Simulation summary

compound, space group, system, functional, remark, net spin moment at charge -2 [Bohr magnetons]
monoclinic hafnium oxide, P2_1/c, defect pair of Si on the Hf site and Lu on the Hf site, HSE06, some electrons of Lu_Hf–Si_Hf(-2) may be the host's own, 1